First-principles data

r²SCAN+rVV10 gives a Cl atom (in CH3AlCl; bonded to Al) of reacted AlMe2Cl (split into CH3AlBrCl (with Br from the slab, with no bond to the surface) and CH3 (on Si)) on Si(100)-(2×1), with one Br on each dimer atom (coverage 0.85 per nm²) (remark: other products may be lower) an interatomic distance between bonded Cl and Al atoms of 2.11 Å and a height relative to the topmost heavy atom of the surface before adsorption of 3.1 Å.